{"compound": "gas-phase ion-pair formation e⁻ + TaCl(NMe2) → Ta(NMe2)⁺ + Cl⁻ + e⁻", "method": "CCSD(T)//ωB97X-D3(BJ)", "remark": "not checked against measurements; a ground state's spin is unsure", "thermochemical onset at 0 K [eV]": 8.13}
{"compound": "the gas-phase dissociative electron attachment e⁻ + CHF=CF → CHFC⁻ + F", "system": "parent molecule: 1,2-difluorovinyl radical", "method": "PBE0-D3(BJ)//ωB97X-D3(BJ)", "remark": "not checked against measurements", "thermochemical onset at 0 K [eV]": 2.76}
{"compound": "gas-phase dissociative ionization e⁻ + ZnMe2(py) → ZnMe2 + pyridine⁺ + 2 e⁻", "system": "py: pyridine", "method": "ωB97M-V//ωB97X-D3(BJ)", "remark": "not checked against measurements", "thermochemical onset at 0 K [eV]": 9.50}
{"compound": "gas-phase dissociative electron attachment e⁻ + ZnMe(OAc) → Zn(OAc) + CH3⁻", "method": "PBE0-D3(BJ)//ωB97X-D3(BJ)", "remark": "not checked against measurements", "thermochemical onset at 0 K [eV]": 3.12}
{"compound": "gas-phase dissociative ionization e⁻ + BMe2Cl → BMe2⁺ + Cl + 2 e⁻", "method": "B2GP-PLYP-D3(BJ)//ωB97X-D3(BJ)", "remark": "not checked against measurements", "thermochemical onset at 0 K [eV]": 11.28}
{"compound": "dissociative electron attachment to gas-phase AlClBr2 yielding Cl⁻ and AlBr2", "method": "CCSD(T)//ωB97X-D3(BJ)", "remark": "not checked against measurements", "thermochemical onset at 0 K [eV]": 1.38}
{"compound": "dissociative ionization of gaseous SnClBr into SnCl + Br⁺ + 2 e⁻ by electron impact", "method": "r²SCAN-D4//ωB97X-D3(BJ)", "remark": "not checked against measurements", "thermochemical onset at 0 K [eV]": 15.27}
{"compound": "dissociative ionization of gas-phase NiCl2(AsH3) by electron impact to give NiCl(AsH3)⁺ + Cl + 2e⁻", "method": "PBE0-D3(BJ)//ωB97X-D3(BJ)", "remark": "not checked against measurements", "thermochemical onset at 0 K [eV]": 11.18}
{"compound": "gas-phase dissociative ionization e⁻ + Al(EtCp)Me → AlMe⁺ + EtCp + 2 e⁻", "method": "B2GP-PLYP-D3(BJ)//ωB97X-D3(BJ)", "remark": "not checked against measurements", "thermochemical onset at 0 K [eV]": 9.65}
{"compound": "dissociative electron attachment to gas-phase Zn(SiCl3)Cl producing ZnCl⁻ and SiCl3", "method": "PBE0-D3(BJ)//ωB97X-D3(BJ)", "remark": "not checked against measurements", "thermochemical onset at 0 K [eV]": 0.89}
{"compound": "gas-phase ion-pair formation e⁻ + WCl5(OiPr) → WCl5⁻ + OiPr⁺ (rearranged) + e⁻", "method": "r²SCAN-D4//ωB97X-D3(BJ)", "remark": "not checked against measurements", "thermochemical onset at 0 K [eV]": 5.65}
{"compound": "electron-induced cleavage of a free RhCl(CO) molecule into neutral RhCl, the CO⁺ fragment ion and 2 outgoing electrons", "method": "ωB97M-V//ωB97X-D3(BJ)", "remark": "not checked against measurements; a ground state's spin is unsure", "thermochemical onset at 0 K [eV]": 15.92}
{"compound": "the gas-phase dissociative electron attachment e⁻ + HfCp(OH)3 → HfCp(OH)2⁻ + OH", "method": "ωB97M-V//ωB97X-D3(BJ)", "remark": "not checked against measurements", "thermochemical onset at 0 K [eV]": 5.32}
{"compound": "gas-phase ion-pair formation e⁻ + CF3C≡CH → CF3CC⁺ (rearranged) + H⁻ + e⁻", "system": "parent molecule: 3,3,3-trifluoropropyne", "method": "r²SCAN-D4//ωB97X-D3(BJ)", "remark": "not checked against measurements", "thermochemical onset at 0 K [eV]": 15.02}
{"compound": "polar dissociation of an isolated IrH(PF3)4 molecule to Ir(PF3)4⁺ and H⁻ by electron impact", "method": "r²SCAN-D4//ωB97X-D3(BJ)", "remark": "not checked against measurements", "thermochemical onset at 0 K [eV]": 9.84}
{"compound": "electron-induced cleavage of a free IrF2(OH) molecule into neutral IrF2, the OH⁺ fragment ion and 2 outgoing electrons", "method": "B2GP-PLYP-D3(BJ)//ωB97X-D3(BJ)", "remark": "not checked against measurements", "thermochemical onset at 0 K [eV]": 15.53}
{"compound": "dissociative ionization of gaseous TaHF3 into TaHF2 + F⁺ + 2 e⁻ by electron impact", "method": "CCSD(T)//ωB97X-D3(BJ)", "remark": "not checked against measurements; a ground state's spin is unsure", "thermochemical onset at 0 K [eV]": 23.30}
{"compound": "the gas-phase dissociative ionization e⁻ + Si(OMe)2(OtBu) → Si(OMe)(OtBu)⁺ + OCH3 + 2 e⁻", "method": "PBE0-D3(BJ)//ωB97X-D3(BJ)", "remark": "not checked against measurements", "thermochemical onset at 0 K [eV]": 10.85}
{"compound": "gas-phase dissociative ionization e⁻ + SiBr(OMe)2 → SiBr(OMe)⁺ + OCH3 + 2 e⁻", "method": "B2GP-PLYP-D3(BJ)//ωB97X-D3(BJ)", "remark": "not checked against measurements", "thermochemical onset at 0 K [eV]": 11.78}
{"compound": "dissociative ionization of gaseous GaCl3(CO) into GaCl2(CO) + Cl⁺ + 2 e⁻ by electron impact", "method": "r²SCAN-D4//ωB97X-D3(BJ)", "remark": "not checked against measurements", "thermochemical onset at 0 K [eV]": 17.27}
{"compound": "gas-phase dissociative ionization e⁻ + GaF3(thf) → GaF3 + THF⁺ + 2 e⁻", "system": "thf: tetrahydrofuran", "method": "PBE0-D3(BJ)//ωB97X-D3(BJ)", "remark": "not checked against measurements", "thermochemical onset at 0 K [eV]": 10.42}
{"compound": "gas-phase dissociative ionization e⁻ + AlH2(OiPr) → AlH(OiPr) + H⁺ + 2 e⁻", "method": "ωB97M-V//ωB97X-D3(BJ)", "remark": "not checked against measurements", "thermochemical onset at 0 K [eV]": 17.10}
{"compound": "dissociative ionization of gaseous SnFCl into SnCl + F⁺ + 2 e⁻ by electron impact", "method": "r²SCAN-D4//ωB97X-D3(BJ)", "remark": "not checked against measurements", "thermochemical onset at 0 K [eV]": 22.64}
{"compound": "dissociative electron attachment to gas-phase HfClBr3 yielding Br⁻ and HfClBr2", "method": "B2GP-PLYP-D3(BJ)//ωB97X-D3(BJ)", "remark": "not checked against measurements", "thermochemical onset at 0 K [eV]": 1.39}
{"compound": "gas-phase dissociative ionization e⁻ + c-Si5H10 → H9Si5 (SMILES [SiH]1[SiH2][SiH2][SiH2][SiH2]1) + H⁺ + 2 e⁻", "system": "parent molecule: cyclopentasilane", "method": "B2GP-PLYP-D3(BJ)//ωB97X-D3(BJ)", "remark": "not checked against measurements", "thermochemical onset at 0 K [eV]": 17.12}
{"compound": "gas-phase dissociative electron attachment e⁻ + SiMe3(NHtBu) → SiMe3⁻ + NHtBu", "method": "PBE0-D3(BJ)//ωB97X-D3(BJ)", "remark": "not checked against measurements", "thermochemical onset at 0 K [eV]": 3.43}
{"compound": "dissociative electron attachment to gas-phase WHCl5 yielding Cl⁻ and WHCl4", "method": "PBE0-D3(BJ)//ωB97X-D3(BJ)", "remark": "not checked against measurements", "thermochemical onset at 0 K [eV]": -1.27}
{"compound": "gas-phase dissociative electron attachment e⁻ + InMe3(NHMe2) → InMe2(NHMe2) + CH3⁻", "method": "ωB97M-V//ωB97X-D3(BJ)", "remark": "not checked against measurements", "thermochemical onset at 0 K [eV]": 2.83}
{"compound": "gas-phase dissociative ionization e⁻ + MoMeCl2 → MoMeCl⁺ + Cl + 2 e⁻", "method": "r²SCAN-D4//ωB97X-D3(BJ)", "remark": "not checked against measurements", "thermochemical onset at 0 K [eV]": 12.20}
{"compound": "the gas-phase ion-pair formation e⁻ + WCpH → WCp⁺ + H⁻ + e⁻", "method": "B2GP-PLYP-D3(BJ)//ωB97X-D3(BJ)", "remark": "not checked against measurements; a ground state's spin is unsure", "thermochemical onset at 0 K [eV]": 9.31}
{"compound": "gas-phase dissociative ionization e⁻ + RhCp(SMe2) → RhCp⁺ + Me2S + 2 e⁻", "method": "ωB97M-V//ωB97X-D3(BJ)", "remark": "not checked against measurements; a ground state's spin is unsure", "thermochemical onset at 0 K [eV]": 7.78}
{"compound": "NbF5⁺ + PH3 + 2e⁻ channel in electron ionization of gas-phase NbF5(PH3)", "method": "PBE0-D3(BJ)//ωB97X-D3(BJ)", "remark": "not checked against measurements", "thermochemical onset at 0 K [eV]": 13.62}